First-principles data

Task: estimate the r2SCAN+rVV10 result for La$_2$PdAs$_2$ [P6$_3$/mmc, hexagonal].
Answer: shear modulus 43.0 GPa, Young's modulus 111 GPa, lateral contraction ratio ν 0.29, D$_{calc}$ 7.06 g/cc, bulk modulus B 87.7 GPa and universal anisotropy index (5G_V/G$_R$ + K$_V$/K$_R$ − 6) 0.10

Q: What does r²SCAN give for Sr2Cu4GaSi3 [P-4m2]?
A: The shear modulus is 50.5 GPa, the Young's modulus is 127 GPa, the lateral contraction ratio ν is 0.25, the D$_{calc}$ is 5.53 g/cc, the bulk modulus B is 85.2 GPa and the universal anisotropy index (5G_V/G$_R$ + K$_V$/K$_R$ − 6) is 0.46.

Task: estimate the r²SCAN result for ErNiGa$_2$ [Cmcm, orthorhombic].
Answer: shear modulus 59.8 GPa, Young's modulus 151 GPa, lateral contraction ratio ν 0.26, D$_{calc}$ 9.13 g/cc, bulk modulus B 105 GPa and universal anisotropy index (5G_V/G$_R$ + K$_V$/K$_R$ − 6) 0.72

Task: estimate the r²SCAN result for LaPd$_2$Al [P6$_3$/mmc, hexagonal].
Answer: shear modulus 32.2 GPa, Young's modulus 86.3 GPa, lateral contraction ratio ν 0.34, D$_{calc}$ 7.55 g/cc, bulk modulus B 88.3 GPa and universal anisotropy index (5G_V/G$_R$ + K$_V$/K$_R$ − 6) 0.24